First-principles data

Task: estimate the r2SCAN+D3(BJ) result for InGeS3 in C2/m (-1% biaxial strain in the (001) plane) (remark: without LO-TO splitting).
Answer: highest zone-center phonon 432 cm⁻¹

Task: estimate the HSE06 result for K2HgSnSe4 in I-42m (at 1 GPa).
Answer: calculated band gap 2.42 eV
Experiment gives K2HgSnSe4 (tetragonal) at ambient pressure a band gap of 2.01 eV.

Q: What does HISS give for B6Ge in R-3m?
A: The elastic constant C44 is 64.26 GPa, the Poisson's ratio (Hill average) is 0.246, the longitudinal speed of sound in a polycrystal is 9.649 km/s, the transverse speed of sound in a polycrystal is 5.603 km/s and the elastic Debye temperature is 877.8 K.

Q: What does r2SCAN give for AlGaInP₃ in #156 (under biaxial strain of +1% in the (0001) plane)?
A: The calculated smallest direct gap is 1.444 eV.

Task: estimate the PBEsol result for YAl2InO6 in R-3.
Answer: electron effective mass 0.38 electron masses

Q: What does PBEsol give for RuPt₅Ge₂Si in #38?
A: The formation energy is -0.40 eV per atom.

Task: estimate the r2SCAN result for BeMgO₂ in #26.
Answer: highest zone-centre vibration of the computed cell 840.8 cm⁻¹ and energy of mixing from BeO and MgO in the P63mc structure 80.22 meV/atom

Q: What does vdW-DF2 give for Cu₂NiPt in #139?
A: The lowest optical phonon at the zone centre (negative if imaginary) is 107.6 cm⁻¹.

Task: estimate the LDA result for In₃ZrHf₂Mg₆ in #12.
Answer: density of states within about 0.4 eV of the Fermi level 0.461 states/eV per atom

Q: What does PBEsol give for YGaCO in P63mc?
A: The static dielectric constant is 19.7.

Q: What does PBEsol give for AlCuHf₂ in #47?
A: The Poisson's ratio (Hill average) is 0.324, the longitudinal speed of sound in a polycrystal is 4.191 km/s, the transverse speed of sound in a polycrystal is 2.140 km/s and the elastic Debye temperature is 276.4 K.

Q: What does PBEsol give for CrTi₂Mg in #123 (remark: without LO-TO splitting)?
A: The highest zone-center phonon is 295 cm⁻¹.